Simulation summary

crystal; symmetry; case; lab value; method; remark; result
rhombohedral S; R-3m, No. 166; -; S (Fddd): band gap = 2.5 eV; HSE06+D3(BJ); -; calculated Eg 0.0 eV
WMoS4 (tungsten molybdenum sulfide); -; nanosheet, uniaxial strain of +1.5% parallel to the shortest primitive vector, no Poisson relaxation; -; DFT (PBE); -; effective mass of electrons 0.38 mₑ
BaAg2ZrTe4; Cmm2; -; -; DFT (PBE); -; "lattice parameter a 8.798 Å; cell parameter along the b axis 10.61 Å; c-axis lattice parameter 6.092 Å; crystallographic density Dx 5.577 g/cc; mean nearest-neighbor separation 2.842 Å; minimum first-shell distance around Ba 3.309 Å"
monoclinic TiIr3O8 (titanium iridium oxide); C2/m, No. 12; +2.4% strain applied along the [010] axis; -; DFT (PBEsol); -; "lattice parameter a 8.961 Å; cell parameter along the b axis 6.337 Å; c-axis lattice parameter 4.489 Å; crystallographic density Dx 9.805 g/cc; mean nearest-neighbor separation 1.957 Å; minimum first-shell distance around O 1.953 Å"
cubic Ru3RhN (ruthenium rhodium nitride); Pm-3m, No. 221; -; -; DFT (r2SCAN); -; formation energy 0.3 eV per atom
Ti3Mo3Co7; R3m; -; -; DFT (r2SCAN); -; formation energy -0.1 eV per atom
tetragonal HfZrO4 (hafnium zirconium oxide); P-4m2, No. 115; at 9 GPa; -; PET-OMat-S (machine-learned potential); -; average volume per atom 11 A^3/atom
monoclinic FeZn5O6 (iron zinc oxide); Cm, No. 8; -; -; DFT (PBE); doubtful; "density of states within about 0.4 eV of the Fermi energy 0.245 states/eV per atom; spin polarization near the Fermi level -87.06 %"
ScInMg2Al2O8; Pm; at 3 GPa; -; DFT (PBE); -; effective mass of electrons 0.37 mₑ
monoclinic Hg6SSe5; Cm, No. 8; -; -; PBE0; -; calculated Eg 0.4 eV
L12 Fe3Ge; -; -; saturation moment per atom = 1.65 μB (cubic); revPBE; -; magnetic moment 1.7 Bohr magnetons per atom
HfZrSnS6; P3m1; -; -; PBE+D3(BJ); -; harmonic average of the effective mass of holes over crystal directions 0.731 mₑ